GGA-PBEsol predicts that WAsS5 (C2/c) (on the lattice of WPS5) has a density of states within about 0.4 eV of the Fermi level of 0.400 states/eV per atom.
WC predicts that monoclinic Ag₇AuGa₂Sb (Cm) has a density of states within about 0.4 eV of the Fermi level of 0.309 states/eV per atom.
GGA-PBEsol gives rhombohedral Ba₂SrRu₃O₉ (R-3m) a density of states within about 0.4 eV of the Fermi level of 0.588 states/eV per atom.
rev-vdW-DF2 predicts that trigonal Cs₂MoI₃Br₃ (P-3m1) has a density of states within about 0.4 eV of the Fermi level of 0.450 states/eV per atom, a spin polarisation near the Fermi level of 88.67 % and a largest spin moment on one atom of 1.811 μB.
r2SCAN-L gives orthorhombic Ni₅In (Cmmm) (spins alternating (100) planes) a density of states within about 0.4 eV of the Fermi level of 1.524 states/eV per atom and a largest spin moment on one atom of 0.152 μB.
GGA-PBEsol predicts that monoclinic Ir₈Ni₃ (C2/m) (-0.75% uniaxial strain along [001]) has a density of states within about 0.4 eV of the Fermi level of 1.178 states/eV per atom, an energy relative to the unstrained cell of 0.839 meV/atom and a uniaxial stress, positive in tension of -2.607 GPa.
GGA-PBEsol predicts that tetragonal LiNbIrAl (P4₂/mmc) has a density of states within about 0.4 eV of the Fermi level of 0.356 states/eV per atom and an energy relative to the F-43m order of 157.5 meV/atom.
DFT-LDA predicts that trigonal Ga₃Al₅N₇Sb (P3m1) has a density of states within about 0.4 eV of the Fermi level of 0.078 states/eV per atom.
r²SCAN gives Sc4BiSe3 (Fmmm) a density of states within about 0.4 eV of the Fermi level of 0.580 states/eV per atom.
r²SCAN gives orthorhombic HfPd₆Al (Amm2) a density of states within about 0.4 eV of the Fermi level of 0.434 states/eV per atom and an energy relative to the P4/mmm order of 10.81 meV/atom.
DFT-LDA gives Cu3Au-type Ni₃In (spins alternating (111) planes) a density of states within about 0.4 eV of the Fermi level of 1.372 states/eV per atom and a largest spin moment on one atom of 0.000 μB.
r²SCAN predicts that Sn2CdTe3 (C2/c) (on the lattice of Sn2GeTe3) has a density of states within about 0.4 eV of the Fermi level of 0.150 states/eV per atom.